First-principles data

- Li2Ca6Mg3ZrS12 (space group C2): DD-RSH-CAM with spin-orbit coupling theoretical band gap 3.66 eV
- tetragonal Li21Pd16H21 (space group I4/mmm, no. 139): r2SCAN density 5.42 g/cm³, energy above the convex hull of competing phases 6 meV atom⁻¹, cohesive energy 2.98 eV/atom, electronic DOS g(E_F) 0.13 per eV per atom
- Ta9S16 (space group P63mc): r2SCAN+rVV10 atomic volume 18.6 Å3/atom
- cubic Cs2LiAlCl6 (space group Fm-3m, no. 225): r2SCAN modulus of elasticity in shear 12 GPa, modulus of elasticity in tension 32 GPa